First-principles data

Compound & Space group & System & Theory & Calculated band gap [eV] & measured \\
\hline
AuCaBaO2Cl & P2/m, monoclinic & - & TM & 2.21 & - \\
Mg2SrP2(11-20) surface & P-3m1, trigonal & 6.4 Å slab & DFT-HSE06 & 1.58 & - \\
WLa2N4(010) surface & Fddd, orthorhombic & 8.0 Å slab & DFT-HSE06 & 1.82 & - \\
HfCuP2(100) surface & P4/nmm, tetragonal & 10.6 Å slab & HSEsol & 0.00 & - \\
GeGaBiSe & P3m1, trigonal & - & HLE16 & 0.54 & - \\
TaSe2H & R3m, rhombohedral & two-dimensional crystal, 2L & rev-vdW-DF2 & 1.84 & - \\
InCdRbBr6 & P312, trigonal & - & LAK & 3.46 & - \\
Ni5GeAs2 & Immm & (001) surface, 5.6 Å film & DFT-r2SCAN & 0.00 & - \\
GaZn4Zr5(110) surface & P4/mmm, tetragonal & 6.5 Å slab & DFT-HSE06 & 0.00 & - \\
CsHgBrI2 & P21/m & (001) surface, 8.2 Å film & DFT-r2SCAN & 2.76 & - \\
CoCu2Br4(101) surface & I-42m, tetragonal & 9.9 Å slab & PBEsol+DMFT & 2.37 & - \\
magnesium tin nitride & - & (100)-oriented film, t_film ≈ 9 Å, surface ∥ parent {10-10}_hex, Ge replacing the outermost Sn & DFT-HSE06 & 1.80 & - \\
AlCuCo & P2_1/m, monoclinic & - & PBEsol+SOC & 0.00 & - \\
Cr2InSc3O12 & Amm2, orthorhombic & - & DFT-HSE06 & 3.24 & - \\
stannic oxide & C2/m, monoclinic & - & DFT (LDA) & 1.17 & SnO2 (tetragonal, P42/mnm): band gap = 3.6 eV \\
Al2GaAuLa(100) surface & Imm2, orthorhombic & 6.5 Å slab & r2SCAN+SOC & 0.00 & - \\
AlZn2Y2(100) surface & P4/mbm, tetragonal & 13.8 Å slab & HSE12 & 0.00 & - \\
Au4Pd3Y(100) surface & I4/mmm, tetragonal & 6.1 Å slab & DFT-HSE06 & 0.00 & - \\
Cu3Sc3SiGe2(10-10) surface & P-62m, hexagonal & 11.1 Å slab & DFT-HSE06 & 0.00 & - \\
hexagonal GaYO3 & P6_3cm, hexagonal & - & DFT (LDA) & 2.99 & - \\
BaSbSe2F & P21/c & - & HSE12+SOC & 1.99 & - \\
ZrHfBa2S6 & P4mm, tetragonal & - & evGW@r2SCAN & 1.62 & - \\
Al2V5(100) surface & C2/m, monoclinic & 9.1 Å slab & DFT-HSE06 & 0.00 & - \\
Au6SrSi(10-10) surface & R-3m, rhombohedral & 7.7 Å slab & DFT-HSE06 & 0.00 & - \\